First-principles data

Compound	Symmetry	Functional	Result
Gd₃GaN	Pm3̄m	r2SCAN	states at the Fermi level per eV per atom of its element (Gd 5d) 0.48; states at the Fermi level per eV per atom of its element (Gd 4f) 0.007; states at the Fermi level per eV per atom of its element (Ga 4s) 0.00; states at the Fermi level per eV per atom of its element (Ga 4p) 0.016; states at the Fermi level per eV per atom of its element (N 2p) 0.029
Ti₂Ir₃Al	Cmmm	r2SCAN	states at the Fermi level per eV per atom of its element (Ti 3d) 1.16; states at the Fermi level per eV per atom of its element (Ir 5d) 0.70; states at the Fermi level per eV per atom of its element (Al 3p) 0.15
Pd₇Cu₄In	P1̄	r2SCAN	states at the Fermi level per eV per atom of its element (Pd 4d) 0.37; states at the Fermi level per eV per atom of its element (Cu 3d) 0.12; states at the Fermi level per eV per atom of its element (In 5s) 0.083; states at the Fermi level per eV per atom of its element (In 5p) 0.34
Ba₂NdIrO₆	Fm3̄m	r2SCAN	states at the Fermi level per eV per atom of its element (Ba 5d) 0.063; states at the Fermi level per eV per atom of its element (Nd 5d) 0.12; states at the Fermi level per eV per atom of its element (Ir 5d) 1.63; states at the Fermi level per eV per atom of its element (O 2p) 0.17